Calculated properties

rutile SnO2 (P42/mnm), Cr on Sn's site, charge +2, spin 1, about C2v symmetry, nucleus: Sn with 6 O at 2.05 to 2.13 Å, 3.16 Å from the atom with the most spin, mean of 2 alike
functional: DD-PBE0 on HSE06 geometries
net spin on the atom (in its Voronoi cell): 0.010 electrons

ferroelectric orthorhombic HfO2, W-for-Hf substitution, charge -3, spin 1/2, about C1 symmetry, nucleus: Hf with 7 O at 2.03 to 2.28 Å, 3.04 Å from the atom with the most spin
functional: DD-PBE0 on HSE06 geometries
remark: the electron may be partly the host's own
net spin on the atom (in its Voronoi cell): -0.002 electrons

hexagonal La2O3 (P-3m1), Bi on La's site, charge +1, spin 1/2, about C3v symmetry, nucleus: La with 7 O at 2.35 to 2.71 Å, 2.48 Å from the atom with the most spin, mean of 6 alike
functional: DFT-HSE06
remark: this charge is never the stable one
net spin on the atom (in its Voronoi cell): 0.001 electrons

α-Al2O3 (R-3c), C on Al's site next to Y on Al's site, charge 0, spin 1/2, about C1 symmetry, nucleus: Y with 7 O at 1.98 to 2.98 Å, part of the defect, 3.19 Å from the atom with the most spin
functional: DFT-HSE06
net spin on the atom (in its Voronoi cell): 0.006 electrons
net s spin on the atom (in its PAW sphere): 0.002 electrons
net p spin on the atom (in its PAW sphere): 0.004 electrons
net d spin on the atom (in its PAW sphere): 0.006 electrons
net f spin on the atom (in its PAW sphere): 0.001 electrons

alpha-quartz SiO2 (P3221), Tc on Si's site, charge +1, spin 1, about C2 symmetry, nucleus: Si with 4 O at 1.59 to 1.67 Å, 3.21 Å from the atom with the most spin, mean of 2 alike
functional: r2SCAN on HSE06 geometries
net spin on the atom (in its Voronoi cell): 0.008 electrons

diamond cubic Si (Fd-3m, No. 227), complex of S at a substitutional site and Au at a substitutional site, charge 0, spin 1/2, about Cs symmetry, nucleus: Si with 4 Si at 2.36 to 2.37 Å, 3.8 Å from the atom with the most spin, mean of 2 alike
functional: r2SCAN on HSE06 geometries
net spin on the atom (in its Voronoi cell): 0.042 electrons

4H-SiC (P63mc, No. 186), complex of a vanadium-for-Si substitution and a S-for-C substitution, 4H polytype, charge +2, spin 1/2, on the quasi-cubic site of C and the quasi-cubic site of Si, about Cs symmetry, nucleus: C with 3 Si at 1.86 to 1.87 Å and 1 V at 1.95 Å, 1.95 Å from the atom with the most spin, mean of 2 alike
functional: r2SCAN on HSE06 geometries
net spin on the atom (in its Voronoi cell): 0.014 electrons

ZrHfO4 (Pc, No. 7), complex of a F-for-O substitution and an Al-for-Zr substitution, polar orthorhombic phase, Hf and Zr in alternate (001) planes, charge -1, spin 1/2, on the O site with 1 Hf and 2 Zr at a mean 2.11 Å, about C1 symmetry, nucleus: Zr with 6 O at 2.08 to 2.44 Å and 1 F at 2.47 Å, with the most spin
functional: r2SCAN on HSE06 geometries
net spin on the atom (in its Voronoi cell): 0.413 electrons

zinc-blende GaP (F-43m), Pt on Ga's site, charge -2, spin 1/2, about Cs symmetry, nucleus: P with 4 Ga at 2.35 to 2.38 Å, 5.87 Å from the atom with the most spin, mean of 4 alike
functional: r2SCAN on HSE06 geometries
net spin on the atom (in its Voronoi cell): 0.024 electrons

zinc-blende InP, In antisite on the P site, charge +3, spin 1/2, about Cs symmetry, nucleus: In with 4 P at 2.54 to 2.61 Å, 5.8 Å from the atom with the most spin, mean of 2 alike
functional: PBEsol on HSE06 geometries
remark: this charge is never the stable one
net spin on the atom (in its Voronoi cell): 0.018 electrons

zinc-blende GaAs (F-43m, No. 216), complex of a Ga antisite on the As site and a Ga antisite on the As site, charge -1, spin 1/2, about C1 symmetry, nucleus: Ga with 4 Ga at 2.37 to 2.53 Å, part of the defect, 3.59 Å from the atom with the most spin
functional: r2SCAN on HSE06 geometries
remark: sensitive to the k-mesh
net spin on the atom (in its Voronoi cell): 0.009 electrons

beta-Ga2O3 (C2/m), C on O's site next to Fe on Ga's site, charge +1, spin 2, on the Ga site with 6 O at a mean 2.00 Å and the O site with 3 Ga at a mean 1.87 Å, about Cs symmetry, nucleus: Fe with 5 O at 1.93 to 2.10 Å and 1 C at 2.09 Å, part of the defect and with the most spin
functional: DD-PBE0 on HSE06 geometries
remark: may be spin-contaminated
net spin on the atom (in its Voronoi cell): 4.041 electrons